Computed values

With DFT-HSE06, we obtain for In_Nb× (site 2 of 2) in niobium nickel indium carbide (Nb4NiInC2) (space group P-6m2) (32-atom cell, from the pure elements) (remark: doubtful: it includes the strain energy of another functional's geometry) an energy of formation of 2.48 eV.